{"formula": "CsLiO", "sg": "P4/nmm, No. 129", "xc": "DD-r2SCANH with spin-orbit coupling", "DD-r2SCANH minimum direct gap minus fundamental gap [eV]": 0.12}
{"formula": "Li2TiF6", "sg": "P-31m", "xc": "DD-r2SCANH", "DD-r2SCANH minimum direct gap minus fundamental gap [eV]": 0.10}
{"formula": "ilmenite-type zinc metasilicate", "sg": "R-3, No. 148", "xc": "DD-r2SCANH with spin-orbit coupling", "DD-r2SCANH minimum direct gap minus fundamental gap [eV]": 0.21}
{"formula": "CaBiO2Br", "sg": "I4mm, No. 107", "xc": "DD-r2SCANH with spin-orbit coupling", "DD-r2SCANH minimum direct gap minus fundamental gap [eV]": 0.10}
{"formula": "SrTiF6 (strontium hexafluorotitanate)", "sg": "R-3m, No. 166", "xc": "DD-r2SCANH with spin-orbit coupling", "DD-r2SCANH minimum direct gap minus fundamental gap [eV]": 0.13}
{"formula": "orthorhombic perovskite strontium hafnate", "sg": "Pnma, No. 62", "xc": "DD-r2SCANH with spin-orbit coupling", "DD-r2SCANH minimum direct gap minus fundamental gap [eV]": 0.00}
{"formula": "thortveitite-type Ca2As2O7", "sg": "C2/m", "xc": "DD-r2SCANH with spin-orbit coupling", "DD-r2SCANH minimum direct gap minus fundamental gap [eV]": 0.00}
{"formula": "Ag3Mg2TaO6", "sg": "P6_322, No. 182", "xc": "DD-r2SCANH with spin-orbit coupling", "DD-r2SCANH minimum direct gap minus fundamental gap [eV]": 0.07}